r2SCAN+rVV10 and HSE06 predicts that AmI2 (P21/c) has a static k value of 8.

HSE06 + SOC predicts that conduction electrons in sulvanite-type Cu3TaSe4 has a maximum PF/τ at 300 K of 16 ×10¹⁰ W/(m K² s), a maximum PF/τ at 600 K of 32 ×10¹⁰ W/(m K² s) and a maximum PF/τ at 900 K of 39 ×10¹⁰ W/(m K² s).

r2SCAN+U gives GeWF6 (R-3) (remark: has imaginary modes) a phonon ω_min (imaginary modes negative) of -302 1/cm and a frequency of the highest phonon mode of 607 1/cm.

r2SCAN meta-GGA predicts that Ta2Nb3Mo2 (R-3m) has a bulk resistivity at room temperature of 16 μΩ-cm.

r2SCAN meta-GGA predicts that La3AlO6 (Cmc21) has a mass-specific isochoric heat capacity at 298 K of 0.371 J/(g K).

r2SCAN + SOC predicts that conduction electrons in ZrRhSb (F-43m) (remark: The undoped crystal's own electrons and holes change the coefficient by 10 μV/K or more up to 10¹⁸ per cm³ at 900 K, and the second set's often at heavier doping and lower temperature too. Those values hang on the gap, and on giving electrons and holes the same relaxation time. HSE06 gives these bands a gap of 1.49 eV) has a thermoelectric power at 600 K and a carrier density of 1e+18 cm⁻³ of -746 μV/K, a thermoelectric power at 600 K and a carrier density of 1e+19 cm⁻³ of -548 μV/K, a thermoelectric power at 600 K and a carrier density of 1e+20 cm⁻³ of -351 μV/K and a thermoelectric power at 600 K and a carrier density of 1e+21 cm⁻³ of -167 μV/K.

r2SCAN meta-GGA predicts that ZrRhSn (P-62c) (remark: without LO-TO splitting) has a highest Γ-point phonon frequency of 247 1/cm.

r2SCAN+rVV10 and r2SCAN gives CdZnTe2 (Cm) (remark: signs depend on the cell's orientation) a piezo constant e31 of -0.03 C m⁻², a piezo constant e32 of 0.02 C m⁻², a piezo constant e33 of 0.06 C m⁻² and a piezo constant e35 of 0.00 C m⁻².

r2SCAN meta-GGA predicts that CsCN5 (P21/c) has an average on-site IFC (Cs) of 28 N/m, an average on-site IFC (C) of 801 N/m and an average on-site IFC (N) of 570 N/m.

r2SCAN meta-GGA gives Tm2Cu(SO4)2(TeO3)2 (P-1) an E_f of -2.0 eV atom⁻¹.

r2SCAN+rVV10 predicts that K2CuBr3 (Pnma) (remark: without LO-TO splitting) has a highest Γ-point phonon frequency of 171 1/cm.

r2SCAN meta-GGA predicts that Mg2NF (I41/amd) has a specific heat capacity at 300 K of 0.967 J/(g K).

HSE06 + SOC predicts that holes in YInO3 (Pnma) has a thermoelectric power at 600 K and a carrier density of 1e+18 cm⁻³ of 660 μV/K, a thermoelectric power at 600 K and a carrier density of 1e+19 cm⁻³ of 462 μV/K, a thermoelectric power at 600 K and a carrier density of 1e+20 cm⁻³ of 274 μV/K and a thermoelectric power at 600 K and a carrier density of 1e+21 cm⁻³ of 135 μV/K.

r2SCAN meta-GGA gives YBi2IrO8 (Cmmm) (remark: has imaginary modes; without LO-TO splitting) a highest Γ-point phonon frequency of 611 1/cm.

r2SCAN meta-GGA predicts that tetrataenite (FeNi) has an average on-site IFC (Fe) of 157 N/m and an average on-site IFC (Ni) of 158 N/m.

r2SCAN meta-GGA predicts that Nb2MoO8 (P1) has a n for E ∥ (θ = 83° from z, φ = 56° from x) of 2.124, a n for E ∥ (θ = 84° from z, φ = 147° from x) of 2.186 and a n for E ∥ (θ = 9° from z, φ = −81° from x) of 2.310.